{"compound": "FeCo (11-20) surface", "space_group": "No. 187", "system": "7.3 Å film", "method": "GGA-PBE", "remark": "doubtful", "density of states within about 0.2 eV of the Fermi level [states/eV per atom]": 2.463}
{"compound": "TaMoN2 (10-10) surface", "space_group": "No. 164", "system": "7.4 Å film", "method": "LDA", "density of states within about 0.2 eV of the Fermi level [states/eV per atom]": 0.389}
{"compound": "As", "space_group": "Cmce", "method": "PBE+D3(BJ)", "density of states within about 0.2 eV of the Fermi level [states/eV per atom]": 0.085}
{"compound": "Mo2N (11-20) surface", "space_group": "No. 166", "system": "5.8 Å film", "method": "GGA-PBEsol", "density of states within about 0.2 eV of the Fermi level [states/eV per atom]": 0.728}
{"compound": "kagome FeGe (10-10) surface", "system": "5.7 Å film", "method": "GGA-PBE", "density of states within about 0.2 eV of the Fermi level [states/eV per atom]": 0.631, "spin polarisation near the Fermi level [%]": -39.87, "largest spin moment on one atom [μB]": 2.114}
{"compound": "orthorhombic MnP (001) surface", "space_group": "No. 62", "system": "11.7 Å film", "method": "GGA-PBE", "density of states within about 0.2 eV of the Fermi level [states/eV per atom]": 0.549, "spin polarisation near the Fermi level [%]": -35.23, "largest spin moment on one atom [μB]": 2.266}
{"compound": "Pd2Si", "space_group": "P-62m", "system": "(10-10) surface, 16.8 Å film", "method": "GGA-PBE", "density of states within about 0.2 eV of the Fermi level [states/eV per atom]": 0.226}
{"compound": "Heusler TiRu2Al (110) surface", "system": "8.5 Å film", "method": "LDA", "density of states within about 0.2 eV of the Fermi level [states/eV per atom]": 0.722}
{"compound": "Pd5AlI2", "space_group": "No. 139", "method": "GGA-PBE", "density of states within about 0.2 eV of the Fermi level [states/eV per atom]": 0.399}
{"compound": "NbW2S6", "space_group": "No. 8", "system": "isolated sheet, 2 layers", "method": "r²SCAN", "density of states within about 0.2 eV of the Fermi level [states/eV per atom]": 0.309}
{"compound": "SnCuO2", "space_group": "No. 99", "system": "isolated sheet, 1 layer", "method": "LDA", "remark": "doubtful", "density of states within about 0.2 eV of the Fermi level [states/eV per atom]": 0.248}
{"compound": "Ni2Cu3", "system": "(001) thin film, about 12 Å thick ({110} on the underlying cubic axes), with Rh for the outermost Cu", "method": "GGA-PBEsol", "density of states within about 0.2 eV of the Fermi level [states/eV per atom]": 1.223, "spin polarisation near the Fermi level [%]": -21.66, "largest spin moment on one atom [μB]": 0.508}
{"compound": "Ag3Sn (100) surface", "space_group": "No. 59", "system": "7.2 Å film", "method": "PW91", "density of states within about 0.2 eV of the Fermi level [states/eV per atom]": 0.320}
{"compound": "SnSiGe2", "space_group": "No. 42", "method": "GGA-PBEsol", "density of states within about 0.2 eV of the Fermi level [states/eV per atom]": 0.059}
{"compound": "CaCdZn", "space_group": "Ima2", "system": "(010) surface, 16.0 Å film", "method": "GGA-PBE", "density of states within about 0.2 eV of the Fermi level [states/eV per atom]": 0.599}
{"compound": "K2Au3 (100) surface", "space_group": "No. 71", "system": "7.3 Å film", "method": "GGA-PBE", "density of states within about 0.2 eV of the Fermi level [states/eV per atom]": 0.351}
{"compound": "L12 FePd3 (111) surface", "system": "4.5 Å film", "method": "LDA (VWN)", "density of states within about 0.2 eV of the Fermi level [states/eV per atom]": 1.088, "spin polarisation near the Fermi level [%]": -56.50, "largest spin moment on one atom [μB]": 3.302}
{"compound": "Mg4ZnO5", "system": "(100) film, about 9 Å thick ({211} on the underlying cubic axes), with Cu for the outermost Mg", "method": "GGA-PBEsol", "density of states within about 0.2 eV of the Fermi level [states/eV per atom]": 0.654, "spin polarisation near the Fermi level [%]": -19.13, "largest spin moment on one atom [μB]": 0.201}
{"compound": "InGaSb2", "space_group": "No. 8", "method": "GGA-PBE", "density of states within about 0.2 eV of the Fermi level [states/eV per atom]": 0.419, "shear modulus (Hill average) [GPa]": 19.36, "Young's modulus (Hill average) [GPa]": 50.85}
{"compound": "orthorhombic PtSi (001) surface", "system": "6.0 Å film", "method": "GGA-PBE", "density of states within about 0.2 eV of the Fermi level [states/eV per atom]": 0.533}
{"compound": "Y2AlSi2 (100) surface", "space_group": "No. 71", "system": "8.2 Å film", "method": "GGA-PBEsol", "remark": "doubtful", "density of states within about 0.2 eV of the Fermi level [states/eV per atom]": 0.741}
{"compound": "NiSi", "system": "(001) thin film, about 8 Å thick", "method": "r2SCAN+SOC", "density of states within about 0.2 eV of the Fermi level [states/eV per atom]": 0.401}
{"compound": "Ni5CuAl6 (010) surface", "space_group": "No. 65", "system": "18.3 Å film", "method": "GGA-PBEsol", "density of states within about 0.2 eV of the Fermi level [states/eV per atom]": 0.418}
{"compound": "Pt3Au2Ag (010) surface", "space_group": "No. 38", "system": "4.2 Å film", "method": "BLYP", "density of states within about 0.2 eV of the Fermi level [states/eV per atom]": 1.139}